DFT results

According to HSE06, a N self-interstitial adjacent to a Fe dopant on a Ga site in gallium nitride (GaN) (charge +1, spin 5/2, about C1 symmetry, nucleus: Fe with 5 N at 1.90 to 2.03 Å, part of the defect and with the most spin) (remark: transition-metal guests' couplings missed their lab check; a state with opposed spins is lower; not HSE06's ground state; the orbital term is left out, and may be large) has an isotropic ⁵⁷Fe hyperfine coupling a of -11.6 MHz and an axial ⁵⁷Fe hyperfine coupling b (A∥ = a + 2b) of 2.08 MHz.